First-principles data

amorphous 2:1:2 indium-gallium-zinc oxide, O atom (bonded to 3 In and 1 Zn; 2.73 Å from the defect) at interstitial H (charge -1; as H on metal; nearest metals In at 1.9 Å, In at 2.0 Å, Zn at 3.1 Å, Zn at 3.2 Å and In at 3.3 Å)
functional: LAK on r²SCAN geometries
remark: such values missed their lab check; a learned potential made the glass; the structure isn't a minimum in HSE06; usually not the lowest form at this charge
¹⁷O QCC (C_Q): 3.20 MHz

O-site vacancy in amorphous quaternary In–Ga–Zn–O, In:Ga:Zn = 1:3:6, 154-atom model no. 3
functional: DD-PBE0 + transition-state theory with r²SCAN prefactors
remark: a learned potential made the glass; not checked against measurements; the highest saddle's energy is only estimated
common logarithm of the defect's effective diffusion coefficient in cm² s⁻¹, 100 °C, E_F = E_C, trapping at charge 0 included: -35.7
common logarithm of the defect's effective diffusion coefficient in cm² s⁻¹, 200 °C, E_F = E_C, trapping at charge 0 included: -28.1
common logarithm of the defect's effective diffusion coefficient in cm² s⁻¹, 300 °C, E_F = E_C, trapping at charge 0 included: -23.1
common logarithm of the defect's effective diffusion coefficient in cm² s⁻¹, 400 °C, E_F = E_C, trapping at charge 0 included: -19.5

a single Cu adatom on Al(100)
functional: r²SCAN+rVV10
remark: this method missed its lab check on barriers
ΔE_hop, easy direction: 1.125 eV
surface exchange barrier: 0.350 eV

Co(CH2CHCH) adsorbed on Co/Si-terminated CoSi(100)
functional: rev-vdW-DF2
remark: this method missed its lab check
formation energy referenced to solid Co and gas-phase CH4 and H2: 3.09 eV

Al2SiO5 (amorphous), reaction Si-O + H2O → Si-OH + H-O of one molecule with one Si-O bond, for cleavage of an individual 1.57 Å Si–O bond chosen for a low-lying transition state, target Si bearing 4 O, departing O shared by 1 Si and 1 Al, bridging angle 147°
functional: PBE0-D3(BJ) on r²SCAN+rVV10 geometries
remark: a learned potential made the glass
computed E_LUMO − E_HOMO at Γ for the starting cell without the molecule: 6.51 eV
computed Γ-point band gap of the supercell in the pre-reaction complex: 6.39 eV

bare molybdenum (110) facet, etch step CH3F(g) → CH3 (on 3 Mo) + F (on 3 Mo) (CH3F breaking its C-F bond), 1.12 nm² slab cell
functional: transition-state theory on RPBE//r²SCAN+rVV10
remark: not checked against measurements
log10 of the rate in s⁻¹ at which a free site reacts over the barrier with the gas at 1 Torr, 25 °C: -14.8
log10 of the rate in s⁻¹ at which a free site reacts over the barrier with the gas at 1 Torr, 250 °C: -7.4
log10 of the rate in s⁻¹ at which a free site reacts over the barrier with the gas at 1 Torr, 600 °C: -3.1

amorphous 2:1:1 indium-gallium-zinc oxide, O atom (bonded to 2 In and 1 Ga; 2.38 Å from the defect) at an O vacancy (charge +2; the missing O was bonded to 3 In and 1 Zn; nearest metals Zn at 2.1 Å, In at 2.2 Å, In at 2.8 Å, In at 2.9 Å and Ga at 3.1 Å)
functional: DFT-r2SCAN
remark: not checked against measurements; a learned potential made the glass; includes a lasting rearrangement of the glass; without the cell's charged background, about 0.2 eV higher per unit of positive charge; with the core hole its sign may differ
initial-state O 1s binding energy relative to the average for oxygen in the defect-free film: -0.15 eV
initial-state oxygen 1s core-electron binding energy minus that of the same atom without the defect: 0.04 eV

CHC on CH3C-precovered Rh(111) (4.0 CH3C/nm²), slab cell with a surface area of 1.01 nm²
functional: rev-vdW-DF2
net adsorbate charge (Bader partitioning of the electron density): -0.56 e
ΔWF on adsorption: -0.09 eV
ω_max of the adsorbate (harmonic): 3054 cm^-1